Computed values

Ti4PtCu (P4/mmm, tetragonal); r2SCAN+SOC; DOS near EF (about ±0.2 eV) 0.654 states/eV per atom